With r²SCAN molecular dynamics, we obtain for the recoil ejection of Ge from the surface of bare Ge(100)-p(2×2) surface with asymmetric dimers (single trajectory, 11.08 eV given to the Ge atom on top of the slab (3 Ge-Ge bonds to the surface), directed 50° off the outward normal along a random unobstructed azimuth, 1.28 nm² lateral cell, 0 K) a gain in potential energy (at 158.71 fs) of 4.71 eV and a gain in potential energy (at 201.64 fs) of 5.05 eV. With r²SCAN molecular dynamics, we obtain for one impact of a neutral 50 eV Xe atom on bare Si(100)-p(2×2) surface with asymmetric dimers (θ_i = 0° from the normal, aim point 0.1 Å off the topmost Si, impact parameter b = 0.10 Å (top Si) and 1.82 Å (Si, 1.4 Å deep), T_slab = 0 K, depth = 0 at the topmost host atom, positive downward) (remark: one trajectory, not a mean) a gain in potential energy (at 42.3 fs) of 6.07 eV, a gain in potential energy (at 54 fs) of 7.99 eV, a gain in potential energy (at 111.3 fs) of 27.21 eV, a gain in potential energy (at 228.4 fs) of 31.75 eV, a gain in potential energy (at 354.4 fs) of 27.93 eV and a gain in potential energy (at 522.4 fs) of 23.43 eV. With r²SCAN molecular dynamics, we obtain for the recoil ejection of H from the surface of H-terminated Si0.5Ge0.5(100)-(2×1) (one H per dimer atom) after addition of 2.4 HCl per nm² (PKA: H with 1 H–Ge bond to the surface, depth from topmost atom: 1.84 Å, E_PKA = 3.322 eV, direction: outward normal, cell: 1.22 nm², temperature: 0 K, one trajectory) a gain in potential energy (at 2.26 fs) of 1.03 eV, a gain in potential energy (at 5.28 fs) of 2.31 eV, a gain in potential energy (at 9.81 fs) of 2.83 eV, a gain in potential energy (at 16.26 fs) of 3.04 eV and a gain in potential energy (at 24.59 fs) of 3.13 eV. With r²SCAN molecular dynamics, we obtain for the recoil ejection of F from the surface of fluorinated anatase TiO2(001), with 4.7 terminal F per nm² (PKA: outermost F with 1 F–Ti bond to the surface, E_PKA = 7.188 eV, direction: outward normal, cell: 1.28 nm², temperature: 0 K, one trajectory) a gain in potential energy (at 6.54 fs) of 1.42 eV, a gain in potential energy (at 14.17 fs) of 3.05 eV, a gain in potential energy (at 23.44 fs) of 4.24 eV, a gain in potential energy (at 32.68 fs) of 4.91 eV, a gain in potential energy (at 47.93 fs) of 5.49 eV and a gain in potential energy (at 62.62 fs) of 5.58 eV. Calculations on one impact of a neutral 25 eV H atom on a-SiO2 with surface Si–CH3 groups (4.1 nm⁻²) (normal impact, aimed 0.1 Å from the top Si atom, perpendicular distances of the path 1.28 Å to H 1.7 Å above the top and 1.40 Å to C 0.8 Å above the top, slab temperature 0 K, depth zero at the host's highest atom, positive into the slab, negative above) with r²SCAN molecular dynamics (remark: the pseudopotentials make the closest collision's repulsion too low; one trajectory, not a mean; a learned potential made the glass) yield a gain in potential energy (at 52.4 fs) of 1.37 eV. Calculations on the recoil ejection of Hf from the surface of (-111) surface of monoclinic HfO2, originally clean, then F-substituted (O replaced by 2 F, 3.1 per nm²) (kick along the outward normal to Hf, 4 Hf-O and 3 Hf-F bonds to the surface, 1.78 Å below the highest atom, 1.31 nm² cell at 0 K, one trajectory at 23.71 eV recoil) with r²SCAN molecular dynamics yield a gain in potential energy (at 120.14 fs) of 14.57 eV, a gain in potential energy (at 169.47 fs) of 14.76 eV, a gain in potential energy (at 212.8 fs) of 15.02 eV and a gain in potential energy (at 254.72 fs) of 14.64 eV. Calculations on the recoil ejection of F from the surface of clean Mo(110) surface after addition of 21.5 F/nm² (PKA: outermost F with 1 F–Mo bond to the surface, E_PKA = 5.745 eV, direction: outward normal, cell: 0.84 nm², temperature: 0 K, one trajectory) with r²SCAN molecular dynamics yield a gain in potential energy (at 7.48 fs) of 1.78 eV, a gain in potential energy (at 17.17 fs) of 3.55 eV, a gain in potential energy (at 30.45 fs) of 4.45 eV and a gain in potential energy (at 44.56 fs) of 4.65 eV. Calculations on the recoil ejection of MoO from the surface of monolayer of MoS2, then modified (S replaced by O: 0.7 per nm²) (kick along the outward normal to the group MoO as a whole with ligands that it shared with its neighbours, which has 5 Mo-S and 2 O-Mo bonds to the surface and whose Mo lies 1.63 Å below the highest atom, 1.40 nm² cell at 0 K, one trajectory after a recoil of 19.47 eV) with r²SCAN molecular dynamics yield a gain in potential energy (at 9.29 fs) of 3.66 eV, a gain in potential energy (at 20.53 fs) of 7.53 eV, a gain in potential energy (at 34.41 fs) of 9.10 eV, a gain in potential energy (at 49.85 fs) of 11.24 eV, a gain in potential energy (at 65.53 fs) of 11.37 eV and a gain in potential energy (at 81.44 fs) of 10.99 eV. With r²SCAN molecular dynamics, we obtain for one impact of a neutral 35 eV Ar atom on bare Ru(0001) slab (incidence: normal, impact parameters: 0.77 Å (first-layer Ru) and 1.30 Å (Ru, 2.0 Å deep), slab temperature: 0 K, depth origin: topmost host atom, positive downward) (remark: one trajectory, not a mean) a gain in potential energy (at 29.5 fs) of 12.53 eV, a gain in potential energy (at 38.6 fs) of 13.59 eV, a gain in potential energy (at 56.1 fs) of 8.97 eV, a gain in potential energy (at 64 fs) of 9.57 eV, a gain in potential energy (at 71.7 fs) of 11.66 eV and a gain in potential energy (at 87.1 fs) of 12.12 eV. Calculations on one impact of a neutral 25 eV Ar atom on amorphous Al2O3 (bare surface) (θ = 0° from the surface normal, impact parameter b = 0.79 Å (O, depth 0.6 Å) and 0.88 Å (Al, depth 1.2 Å), T_slab = 0 K, depth = 0 at the topmost host atom, negative above) with r²SCAN molecular dynamics (remark: one trajectory, not a mean; a learned potential made the glass) yield a gain in potential energy (at 56.5 fs) of 13.24 eV, a gain in potential energy (at 78 fs) of 11.78 eV, a gain in potential energy (at 99.2 fs) of 12.35 eV, a gain in potential energy (at 122.4 fs) of 12.39 eV, a gain in potential energy (at 143.9 fs) of 10.16 eV and a gain in potential energy (at 167 fs) of 10.31 eV. Calculations on one impact of a neutral 15 eV Ar atom on TiN(100) surface without adsorbates (normal incidence, on a line 1.08 Å from N at the top and 1.12 Å from Ti 0.2 Å below the top, slab at 0 K, depth measured down from the highest host atom, negative above it) with r²SCAN molecular dynamics (remark: one trajectory, not a mean) yield a gain in potential energy (at 182.2 fs) of 4.66 eV. With r²SCAN molecular dynamics, we obtain for the recoil ejection of ZnF from the surface of fluorinated wurtzite ZnO(0001), with 5.6 bridging F per nm² (E_kick = 6.233 eV away from the surface along its normal, on ZnF as a whole incl. bridging ligands, single run, 3 Zn-O, 1 Zn-F and 2 F-Zn anchoring bonds, Zn 1.10 Å below the topmost atom, 1.08 nm² cell, 0 K) (remark: may be off, as the trajectory didn't conserve energy well) a gain in potential energy (at 198.92 fs) of 5.17 eV. With r²SCAN molecular dynamics, we obtain for one impact of a neutral 25 eV Ar atom on bare Cu(110) slab (incidence: normal, impact parameters: 1.25 Å (first-layer Cu) and 1.01 Å (Cu, 1.1 Å deep), slab temperature: 0 K, depth origin: topmost host atom, positive downward) (remark: one trajectory, not a mean) a gain in potential energy (at 41.4 fs) of 12.70 eV, a gain in potential energy (at 43.4 fs) of 12.33 eV, a gain in potential energy (at 65 fs) of 10.38 eV, a gain in potential energy (at 83.8 fs) of 10.89 eV, a gain in potential energy (at 117.3 fs) of 13.11 eV and a gain in potential energy (at 133.7 fs) of 13.20 eV. Calculations on the recoil ejection of Zr from the surface of initially bare monoclinic ZrO2(-111), then modified (O replaced by 2 F: 3.0 per nm²) (kick along the outward normal to the Zr atom, which has 4 Zr-O and 3 Zr-F bonds to the surface and lies 1.76 Å below the highest atom, 1.33 nm² cell at 0 K, one trajectory after a recoil of 20.15 eV) with r²SCAN molecular dynamics yield a gain in potential energy (at 118.5 fs) of 11.22 eV, a gain in potential energy (at 158.9 fs) of 13.36 eV and a gain in potential energy (at 193.16 fs) of 12.71 eV.